2H-MoTe2 (P63/mmc), Pt on Mo's site / HSE06 / highest stable charge: 1 e